Computed values

bare W(110), MoCl5 adsorbed on a full inhibitor layer of CF3COOH (bound by CF3COOH → C2OF3* + O* + ½ H2; 3.4 per nm²), less one molecule per cell,, 1.48 nm² cell | optB88-vdW//r2SCAN+rVV10 (remark: not checked against measurements) | adsorption energy for molecular (undissociated) adsorption, negative if favourable -2.21 eV
a-Si3N4 with 4.3 NH2/nm² and 4.3 NH/nm², tetrakis(dimethylamido)titanium adsorbed on a full inhibitor layer of acetylacetone (enol) (bound by Hacac + NH2* → C5H7O2* + NH3; 3.4 per nm²), less one molecule per cell,, in-plane cell area 1.16 nm² | ωB97M-V//r2SCAN+rVV10 (remark: not checked against measurements; one patch of a glass that a learned potential made; the slab has a lower form) | adsorption energy for molecular (undissociated) adsorption, negative if favourable -0.64 eV
amorphous SiO2 with 4.1 F per nm², aniline adsorbed, 1.45 nm² cell | r2SCAN+rVV10 (remark: not checked against measurements; one patch of a glass that a learned potential made; the slab has a lower form) | adsorption energy for molecular (undissociated) adsorption, negative if favourable -0.70 eV
Ru(0001), with a full layer of H in fcc hollows, aniline adsorbed, 1.01 nm² cell | optB88-vdW//r2SCAN+rVV10 (remark: not checked against measurements) | adsorption energy for molecular (undissociated) adsorption, negative if favourable -0.82 eV
amorphous Al2O3 with 7.2×10¹⁴ OH/cm², bis(ethylcyclopentadienyl)ruthenium adsorbed on a full inhibitor layer of butylphosphonic acid (bound by BuPO3H2 + OH* → PC4H10O3* + H2O; 5.4 per nm²), less one molecule per cell,, in-plane cell area 1.11 nm² | ωB97M-V//r2SCAN+rVV10 (remark: not checked against measurements; one patch of a glass that a learned potential made; the reference layer relaxed to a lower form; the slab has a lower form) | adsorption energy for molecular (undissociated) adsorption, negative if favourable -1.03 eV
Cu(111) (clean surface), (cyclopentadienyl)tris(dimethylamido)hafnium adsorbed on a full inhibitor layer of methanethiol (bound by MeSH → CH3S* + ½ H2; 6.1 per nm²), less one molecule per cell,, in-plane cell area 1.48 nm² | r2SCAN+rVV10 (remark: not checked against measurements) | adsorption energy for molecular (undissociated) adsorption, negative if favourable -0.89 eV